crystal & system & method & remark & solute–vacancy binding energy for an adjacent Nb vacancy (positive = attraction) [eV] \\
\hline
Ir on Nb's site in amorphous NbN & mean over sites & DFT-r2SCAN & not checked against measurements; a learned potential made the glass; some hops don't start from their lowest state; sites were chosen for an easy hop of the host's atom & -0.33 \\